First-principles data

RPBE//rev-vdW-DF2 gives cyclo[CH$_2$CH$_2$CH$_2$CH$_2$CH]* -> cyclo[CH$_2$CH$_2$CH$_2$CHCH]* + H* on Al-terminated RuAl(100) a forward activation barrier from the adsorbed reactant of 1.10 eV.
rev-vdW-DF2 predicts that the reaction Ru(PhEt)(chd)* → Ru(cyclo[CH2CHCHCHCHCH])(PhEt)* + H* on Ru(10-15) (PhEt: ethylbenzene, chd: 1,3-cyclohexadiene) (remark: this method missed its lab check; a bond is so stretched that an adsorbate may be little more than its pieces) has a forward activation barrier from the adsorbed reactant of 0.28 eV.
rev-vdW-DF2 predicts that the reaction Al(acac)(CH3)* → Al(acac)* + CH3* on Al-terminated θ-CuAl2(001) precovered with 10.9 O per nm² (1.46 nm² cell, acac: acetylacetonate) (remark: this method missed its lab check on clean surfaces' barriers; the surface itself rearranges; the layer rearranges into a lower form than its reference; the layer has a lower arrangement that the search missed; the barrier may be too high, as the path starts above the reactants' lowest state; counts from the reactant's rearranged layer; the top may be too high, as its layer is in a higher form than the reactant's; may include a further rebuilding of the surface; the path may rise further; only an estimate, as no saddle converged) has a forward activation barrier from the adsorbed reactant of 1.87 eV.
RPBE//rev-vdW-DF2 predicts that the surface reaction MoO(NH)(OH)Cl(ads) → MoO(NH)Cl(ads) + OH(ads) on Mo/N-terminated β-Mo$_2$N(001) has a forward activation barrier from the adsorbed reactant of 0.92 eV.
rev-vdW-DF2 predicts that breakdown of CHCHCC already adsorbed on molybdenum (110) into C$_2$H$_2$* and C2* (remark: this method missed its lab check) has a forward activation barrier from the adsorbed reactant of 0.26 eV.
rev-vdW-DF2 predicts that the bond scission of adsorbed BHF that gives BF* and H* on rhodium (211) (remark: this method missed its lab check; the saddle is mainly another motion than the bond's breaking) has a forward activation barrier from the adsorbed reactant of 0.02 eV.
rev-vdW-DF2 predicts that the reaction CHC* → CH* + C* on Si-terminated Mo5Si3(110) (remark: this method missed its lab check; the barrier may be far too high, as the path may not begin at the reactant's lowest pose) has a forward activation barrier from the adsorbed reactant of 1.70 eV.
optB88-vdW//rev-vdW-DF2 predicts that the reaction Rh(Cp)* → Rh(cyclo[CCHCHCHCH])* + H* on Al/Rh-terminated RhAl(110) (remark: the same calculation in rev-vdW-DF2 missed its lab check) has a forward activation barrier from the adsorbed reactant of 1.47 eV.
optB88-vdW//rev-vdW-DF2 predicts that cyclo[CCCH$_2$CH$_2$CCHCH$_2$CH$_2$]* → cyclo[CCCH$_2$CH$_2$CCCH$_2$CH$_2$]* + H* on Ir(211) (remark: the same calculation in rev-vdW-DF2 missed its lab check; a much lower path may exist) has a forward activation barrier from the adsorbed reactant of 1.48 eV.
r²SCAN+rVV10//rev-vdW-DF2 predicts that CH$_3$CHCH$_2$_ad → CH$_2$CHCH$_2$_ad + H_ad on δ-Ni$_2$Si (100) (Ni-terminated, axes b < a < c) (remark: the same calculation in rev-vdW-DF2 missed its lab check) has a forward activation barrier from the adsorbed reactant of 0.64 eV and a transition-state energy referenced to the vapour-phase reactant of -0.91 eV.
rev-vdW-DF2 gives CH$_2$(ads) → CH(ads) + H(ads) on Si-terminated NiSi$_2$(111) (remark: this method missed its lab check) a forward activation barrier from the adsorbed reactant of 1.53 eV.
rev-vdW-DF2 predicts that the reaction SiH3N(C(CH3)(NCH3))(CH3)* → SiH2N(C(CH3)(NCH3))(CH3)* + H* on Si-terminated CoSi2(111) (remark: this method missed its lab check; the saddle is mainly another motion than the bond's breaking) has a forward activation barrier from the adsorbed reactant of 0.43 eV and a transition-state energy referenced to the vapour-phase reactant of -0.67 eV.
optB88-vdW//rev-vdW-DF2 gives the reaction Mo(C6H6)* → Mo(cyclo[CCHCHCHCHCH])* + H* on Si-terminated tetragonal MoSi2(112) precovered with 9.7 Si per nm² (1.24 nm² cell) (remark: the same calculation in rev-vdW-DF2 missed its lab check on clean surfaces' barriers; the surface itself rearranges; the layer rearranges into a lower form than its reference; the layer has a lower arrangement that the search missed; the barrier may be far too high, as the path may not begin at the reactant's lowest pose; counts from the reactant's rearranged layer; the top may be too high, as its layer is in a higher form than the reactant's; the barrier may be too low, as DFT didn't follow the whole path) a forward activation barrier from the adsorbed reactant of 2.57 eV and an activation barrier for the back reaction starting from separately adsorbed products of 2.18 eV.
RPBE//rev-vdW-DF2 predicts that Al(CH3)Cl2* → AlCl2* + CH3* on Al/Ir-terminated IrAl(110) (remark: an earlier saddle may be higher; only an estimate, as no saddle converged) has a forward activation barrier from the adsorbed reactant of 0.16 eV and a transition-state energy referenced to the vapour-phase reactant of -0.77 eV.
r²SCAN+rVV10//rev-vdW-DF2 predicts that AlH$_3$Cl(ads) → AlH$_2$Cl(ads) + H(ads) on Al-terminated Al$_3$Ti(110) (remark: the same calculation in rev-vdW-DF2 missed its lab check; the saddle is mainly another motion than the bond's breaking) has a forward activation barrier from the adsorbed reactant of 0.20 eV.
rev-vdW-DF2 gives the reaction Ti(N(CH3)2)(NH)* → Ti(N(CH3)2)N* + H* on N/Ti-terminated TiN(100) (remark: this method missed its lab check; the barrier may be too low, as DFT didn't follow the whole path) a forward activation barrier from the adsorbed reactant of 1.00 eV.